DFT results

## tetragonal Sc2NbZn [P4/mmm, #123]
PET-MAD-S 1.6 (machine-learned potential) results
incompressibility: 83 GPa

## rhombohedral LaPt2Si [R-3m, #166]
r2SCAN results
ab-plane ρ × λ: 10.55 10⁻¹⁶ Ω m²
c-axis resistivity–mean free path product: 30.21 10⁻¹⁶ Ω m²

## cubic MgRhSb [F-43m, #216]
PBEsol results
atomic volume: 19.7 Å^3/atom

## MoPt2-type CrNi2 [Immm]
LDA results
near-Fermi-level density of states (DOS, window half-width ≈ 0.2 eV): 0.907 states/eV per atom
mean Fermi velocity ⟨v_F⟩: 2.912 10⁵ m/s

## tetragonal Rb2GaF5 [P4/mmm, #123]
PET-MAD-S 1.6 (machine-learned potential) results
atomic volume: 18.6 Å^3/atom

## monoclinic CdY4Se7 [Cm, #8]
PBEsol results
heat of formation: -1.65 eV atom⁻¹

## BaPbGa2Al2Se8 [P422]
optB88-vdW results
atomic volume: 28.8 Å^3/atom

## tetragonal MgFeNi2C [P4/mmm, #123]
PBEsol results
remark: without LO-TO splitting
ω_max(Γ): 619 cm^-1